{"compound": "amorphous SiO2 with 4.1 OH per nm²", "system": "reaction O-H* + HfCpCl3 → O-HfCl3* + CpH (HfCpCl3 = trichloro(cyclopentadienyl)hafnium) at a full inhibitor layer of acetic acid (bound by AcOH + OH* → C2H3O2* + H2O; 3.4 per nm²), 1.45 nm² cell, gas at 10 Pa", "method": "transition-state theory on rev-vdW-DF2//r²SCAN+rVV10", "remark": "not checked against measurements; one patch of a glass that a learned potential made; the slab has a lower form; with estimated vibrations", "log10 of the first-order rate constant for reaction of the adsorbed species, in s⁻¹, at 250 °C": -9.8}
{"compound": "bare W(110)", "system": "reaction [C5H13O2Si]* + Ru(tmm)(CO)3 → [C5H13O2Si]Ru(tmm)(CO)2* + CO (Ru(tmm)(CO)3 = tricarbonyl(trimethylenemethane)ruthenium) at a full inhibitor layer of trimethoxy(propyl)silane (bound by Si(nPr)(OMe)3 → SiC5H13O2* + CH2O* + ½ H2; 2.0 per nm²), 1.48 nm² cell, gas at 10 Pa", "method": "transition-state theory on rev-vdW-DF2//r²SCAN+rVV10", "remark": "not checked against measurements; an unconfirmed saddle; with estimated vibrations", "log10 of the first-order rate constant for reaction of the adsorbed species, in s⁻¹, at 250 °C": -5.7}
{"compound": "a-Si₃N₄ surface bearing 4.3 NH₂ groups and 4.3 NH groups per nm²", "system": "reaction Mo(NMe2)4 → MoC8H24N4* (in which the surface's N-Si bond parts; Mo(NMe2)4 = tetrakis(dimethylamido)molybdenum), surface cell area 1.16 nm², p = 10 Pa", "method": "transition-state theory on ωB97M-V//r²SCAN+rVV10", "remark": "r2SCAN+rVV10 missed its lab check on sticking probabilities; a structure isn't fully relaxed; its edge-sharing tetrahedra may be unusually reactive; one patch of a glass that a learned potential made; the adsorbed and transition states count from slightly different forms of the surface; the slab has a lower form; with estimated vibrations", "log10 of the first-order rate constant for reaction of the adsorbed species, in s⁻¹, at 250 °C": -1.5}
{"compound": "amorphous TiO2 with 4.1 OH per nm²", "system": "reaction [C2H3O2]* + Ru(tmm)(CO)3 → [C2H3O2]Ru(tmm)(CO)2* + CO (Ru(tmm)(CO)3 = tricarbonyl(trimethylenemethane)ruthenium) at a full inhibitor layer of acetic acid (bound by AcOH + OH* → C2H3O2* + H2O; 4.1 per nm²), 1.46 nm² cell, gas at 10 Pa", "method": "transition-state theory on rev-vdW-DF2//r²SCAN+rVV10", "remark": "not checked against measurements; an unconfirmed saddle; one patch of a glass that a learned potential made; with estimated vibrations", "log10 of the first-order rate constant for reaction of the adsorbed species, in s⁻¹, at 250 °C": -5.2}
{"compound": "bare (0001) face of cobalt", "system": "reaction Mo(MeCp)(CO)2(NO) → Mo(MeCp)(CO)(NO)* + CO* (Mo(MeCp)(CO)2(NO) = dicarbonyl(methylcyclopentadienyl)(nitrosyl)molybdenum), surface cell area 0.84 nm², p = 10 Pa", "method": "transition-state theory on rev-vdW-DF2//r²SCAN+rVV10", "remark": "this method missed its lab check on sticking probabilities; a higher saddle may lie on the way", "log10 of the first-order rate constant for reaction of the adsorbed species, in s⁻¹, at 250 °C": 10.0}
{"compound": "bare (0001) face of ruthenium", "system": "reaction [C6H15O3Si]* + HfCp(NMe2)3 → NMe2* + [C6H15O3Si]Hf(C5H5)(NMe2)2* (HfCp(NMe2)3 = (cyclopentadienyl)tris(dimethylamido)hafnium) at a full inhibitor layer of trimethoxy(propyl)silane (bound by Si(nPr)(OMe)3 → SiC6H15O3* + ½ H2; 1.9 per nm²), surface cell area 1.57 nm², p = 10 Pa", "method": "transition-state theory on rev-vdW-DF2//r²SCAN+rVV10", "remark": "not checked against measurements; an unconfirmed saddle; with estimated vibrations", "log10 of the first-order rate constant for reaction of the adsorbed species, in s⁻¹, at 250 °C": -15.5}
{"compound": "amorphous Al₂O₃ film surface with an areal OH density of 7.2/nm²", "system": "reaction Ru(tmm)(CO)3 → Ru(tmm)(CO)2* + CO (Ru(tmm)(CO)3 = tricarbonyl(trimethylenemethane)ruthenium) at a full inhibitor layer of butylphosphonic acid (bound by BuPO3H2 + OH* → PC4H10O3* + H2O; 5.4 per nm²), less one molecule per cell,, surface cell area 1.11 nm², p = 10 Pa", "method": "transition-state theory on optB88-vdW//r²SCAN+rVV10", "remark": "not checked against measurements; a structure isn't fully relaxed; from a constrained structure, not a true saddle; one patch of a glass that a learned potential made; other bonds change too; the reference layer relaxed to a lower form; the slab has a lower form; with estimated vibrations", "log10 of the first-order rate constant for reaction of the adsorbed species, in s⁻¹, at 250 °C": -48.4}
{"compound": "amorphous HfO2 with 6.7 OH per nm²", "system": "reaction O-H* + Hf(MeCp)2Me2 → O-Hf(MeCp)Me2* + MeCpH (Hf(MeCp)2Me2 = dimethylbis(methylcyclopentadienyl)hafnium) at a full inhibitor layer of bis(dimethylamino)dimethylsilane (bound by SiMe2(NMe2)2 + H* → SiC4H12N* + C2H7N; 1.7 per nm²), 1.19 nm² cell, gas at 10 Pa", "method": "transition-state theory on rev-vdW-DF2//r²SCAN+rVV10", "remark": "not checked against measurements; a higher saddle may lie on the way; a surface atom is drawn up, over an unknown barrier; an unconfirmed saddle; crowded by its periodic images; one patch of a glass that a learned potential made; with estimated vibrations", "log10 of the first-order rate constant for reaction of the adsorbed species, in s⁻¹, at 250 °C": -18.6}
{"compound": "wurtzite CoO(0001) with 5.7 bridging OH per nm² (a model of cobalt's native oxide)", "system": "reaction HfCl4 → HfCl3* + Cl* at a full inhibitor layer of butanethiol (bound by BuSH + OH* → C4H9S* + H2O; 5.7 per nm²), less one molecule per cell,, 1.40 nm² cell, gas at 10 Pa", "method": "transition-state theory on rev-vdW-DF2//r²SCAN+rVV10", "remark": "not checked against measurements; from a constrained structure, not a true saddle; the top may be a constrained point on the way into the layer; this method nearly closes the oxide's gap; with estimated vibrations", "log10 of the first-order rate constant for reaction of the adsorbed species, in s⁻¹, at 250 °C": -0.1}
{"compound": "bare (110) face of molybdenum", "system": "reaction [C2H5O]* + Hf(NMe2)4 → NMe2* + [C2H5O]Hf(NMe2)3 (Hf(NMe2)4 = tetrakis(dimethylamido)hafnium) at a full inhibitor layer of ethanol (bound by EtOH → C2H5O* + ½ H2; 5.9 per nm²), less one molecule per cell,, surface cell area 1.54 nm², p = 10 Pa", "method": "transition-state theory on optB88-vdW//r²SCAN+rVV10", "remark": "not checked against measurements; from a constrained structure, not a true saddle; the reference layer relaxed to a lower form; the top may be a constrained point on the way into the layer; with estimated vibrations", "log10 of the first-order rate constant for reaction of the adsorbed species, in s⁻¹, at 250 °C": -15.4}
{"compound": "bare (111) face of copper", "system": "reaction Hf(NMe2)4 → C8H23HfN4* + H* (by C-H scission; Hf(NMe2)4 = tetrakis(dimethylamido)hafnium) at a full inhibitor layer of butylamine (bound by BuNH2 → C4H10N* + ½ H2; 6.1 per nm²), surface cell area 1.48 nm², p = 10 Pa", "method": "transition-state theory on rev-vdW-DF2//r²SCAN+rVV10", "remark": "not checked against measurements; a surface atom is drawn up, over an unknown barrier; from a constrained structure, not a true saddle; with estimated vibrations", "log10 of the first-order rate constant for reaction of the adsorbed species, in s⁻¹, at 250 °C": -32.9}
{"compound": "bare TiN(100)", "system": "reaction [C2H3O2]* + Mo(cht)(CO)3 → [C2H3O2]Mo(cht)(CO)2* + CO (Mo(cht)(CO)3 = tricarbonyl(cycloheptatriene)molybdenum) at a full inhibitor layer of acetic acid (bound by AcOH → C2H3O2* + ½ H2; 5.6 per nm²), 1.78 nm² cell, gas at 10 Pa", "method": "transition-state theory on rev-vdW-DF2//r²SCAN+rVV10", "remark": "not checked against measurements; from a constrained structure, not a true saddle; with estimated vibrations", "log10 of the first-order rate constant for reaction of the adsorbed species, in s⁻¹, at 250 °C": -33.8}
{"compound": "bare Pt(111)", "system": "reaction HfCp2Me2 → Hf(C5H5)Me2* + C5H5* (HfCp2Me2 = bis(cyclopentadienyl)dimethylhafnium), 1.07 nm² cell, gas at 10 Pa", "method": "transition-state theory on rev-vdW-DF2//r²SCAN+rVV10", "remark": "this method missed its lab check on sticking probabilities; a higher saddle may lie on the way; a lower, reacted state exists; its electronic state is in doubt", "log10 of the first-order rate constant for reaction of the adsorbed species, in s⁻¹, at 250 °C": 11.9}
{"compound": "Si(100)-(2×1):H with one H per dimer atom", "system": "reaction AcOH → OAc* + H* (by O-H scission, opening one of the surface's Si-Si bonds; AcOH = acetic acid), surface cell area 1.18 nm², p = 10 Pa", "method": "transition-state theory on rev-vdW-DF2//r²SCAN+rVV10", "remark": "this method missed its lab check on sticking probabilities; with estimated vibrations", "log10 of the first-order rate constant for reaction of the adsorbed species, in s⁻¹, at 250 °C": -1.5}
{"compound": "Mo(CO)₆-treated amorphous Ta₂O₅ (4.7 OH/nm², Mo(CO)₅ adsorbed, CO released)", "system": "reaction Mo(CO)5* + H2 → Mo(CO)4(H2)* + CO, surface cell area 1.27 nm², p = 10 Pa", "method": "transition-state theory on HSE06-D3(BJ)//r²SCAN+rVV10", "remark": "not checked against measurements; one patch of a glass that a learned potential made; the adsorbed and transition states count from slightly different forms of the surface; the ligand could probably leave far faster unaided; the reference surface relaxed to a lower form; the saddle may be that of another motion; the slab has a lower form", "log10 of the first-order rate constant for reaction of the adsorbed species, in s⁻¹, at 250 °C": 3.9}
{"compound": "hydroxylated monoclinic ZrO2(-111), with 4.5 bridging OH per nm², carrying the product of O-H* + Ru(tmm)(CO)3 → O-Ru(CO)3(tmm·H)*", "system": "reaction Ru(CO)3(tmm·H)* + H2 → RuH(CO)3* + tmm·H2, 1.33 nm² cell, gas at 10 Pa", "method": "transition-state theory on optB88-vdW//r²SCAN+rVV10", "remark": "not checked against measurements; with estimated vibrations", "log10 of the first-order rate constant for reaction of the adsorbed species, in s⁻¹, at 250 °C": -0.2}